First-principles data

* Ni2Ge (Pnma, #62), slab: large: r²SCAN E_ads(H) − E_ads(S) (r2SCAN) 0.98 eV